compound & symmetry & functional & result & experiment \\
\hline
LuIr$_{2}$ & P6$_{3}$/mmc & DFT-PBE & incompressibility 210 GPa & - \\
Be2(BO3)F & R-3c & hybrid DFT (HSE06) & calculated min. direct gap 8.16 eV & - \\
CaCu$_{2}$TeBr$_{2}$ & P$\bar{3}$m1 & HSEsol & calculated bandgap energy 0.0 eV & - \\
Cu2NiMnO4 & P2/m & r2SCAN+U & shear modulus μ 56 GPa; Young modulus 151 GPa & - \\
BaCaFeRuO$_{6}$ & R3 & DFT (r2SCAN) & maximum atomic magnetic moment μ$_{max}$ 3.77 μB; μ_0M_s 0.00 T; energy of the lowest non-ferromagnetic order relative to the ferromagnetic state -113 meV per magnetic atom & - \\
BaBe$_{3}$O$_{4}$ & P$\bar{6}$2c & hybrid DFT (HSE06) & calculated min. direct gap 5.97 eV & - \\
LaCo$_{2}$SbN & Cmcm & DFT (r2SCAN) & calculated bandgap energy 0.0 eV & - \\
Cs$_{2}$LiLaH$_{6}$ & Fm$\bar{3}$m & DFT (r2SCAN) & mass density 3.57 g/cm3; ΔE vs. competing phases 169 meV/atom; cohesive energy (E$_{coh}$) 2.39 eV atom⁻¹ & - \\
MnNiAs & P$\bar{6}$2m & DFT (r2SCAN) & mass density 7.64 g/cm3 & - \\
niobium(II) oxide (NbO) & P6$_{3}$/mmc & DFT-PBE & formation energy -1.6 eV atom⁻¹ & NbO (Pm-3m): formation enthalpy -2.14 eV/atom (298 K) \\
MnCrAsO$_{6}$ & P4$_{2}$nm & PBE+U & formation energy -1.8 eV atom⁻¹ & - \\
B2 thorium monoantimonide & - & DFT-PBE & net magnetic moment μ 0.0 μB per atom & - \\
La3CO2I3 & P-1 & r2SCAN+rVV10 & V/N 28 Å^3/atom & - \\
Ba3HfSnS7 & P63 & r2SCANh & calculated min. direct gap 1.61 eV; calculated E$_{g}$ (with SOC) 1.60 eV; mass density 4.35 g/cm3; ΔE vs. competing phases 5 meV/atom & - \\
In(OH)3 & Cc & r2SCAN+rVV10 & ΔE vs. competing phases 20 meV/atom & - \\
ScBeGa & P6$_{3}$/mmc & DFT (r2SCAN) & shear modulus μ 83.4 GPa; Young modulus 194 GPa & - \\